Simulation summary

Within SCAN+rVV10, a neutral calcium vacancy (8-fold site) in Ca₂AlGeAs (P1̄, no. 2) (30-atom cell, μi = μi(pure element)) (remark: doubtful: it includes the strain energy of another functional's geometry) is found to have a formation enthalpy of 3.4 eV.